Formula	Space group	System	Theory	Remark	Result
barium squarate	I4$_1$/amd, No. 141	-	MS0	doubtful	electron effective mass 5.02 m_e
Be$_2$SrNa$_2$F$_8$	R$\bar{3}$m, No. 166	+2.4% shear strain between [11-20] and [1-100]	r2SCAN	doubtful	harmonic mean of the directional hole effective masses 4.959 m_e
C$_2$H$_9$N$_4$O$_4$As	Cc, No. 9	-	HSE06+D3	doubtful	harmonic mean of the directional hole effective masses 4.418 m_e
BiCa$_2$SbO$_6$	R$\bar{3}$, No. 148	-	LDA	doubtful	harmonic mean of the directional hole effective masses 1.870 m_e